With PBE+D3(BJ), we obtain for NbSe2Te2W (space group #156) a formation energy of -0.5 eV per atom. With DFT-r2SCAN, we obtain for MnPbCl6 (space group R3) (remark: doubtful: it includes the strain energy of another functional's geometry) a formation energy of -1.2 eV per atom. With optB86b-vdW, we obtain for intermetallic La2Cu2ZnSn (space group #7) (remark: doubtful: it includes the strain energy of another functional's geometry) a formation energy of -0.4 eV per atom. Calculations on Ga4N3F3 (space group C2) with DFT (LDA) yield a formation energy of -1.4 eV per atom. With DFT-PBEsol, we obtain for C15 HfZn2 (space group #227) a formation energy of -0.2 eV per atom. With LAK, we obtain for antiperovskite CCdNi3 (space group #221) (remark: doubtful: it includes the strain energy of another functional's geometry) a formation energy of 0.1 eV per atom. With DFT-PBEsol, we obtain for Nd2CoO4 (neodymium cobalt oxide) (space group #69) (remark: not the ground state) a formation energy of -2.6 eV per atom. With DFT-PBE, we obtain for RuCoNiSi6 (ruthenium cobalt nickel silicide) (space group #156) (remark: doubtful: it includes the strain energy of another functional's geometry) a formation energy of -0.3 eV per atom.